First-principles data

CdGe3S4 (space group R3m); DFT-PBE (remark: doubtful: the cell and its end members may not have kept one structure); mixing energy relative to GeS and CdS in the R3m structure: -8.284 meV/atom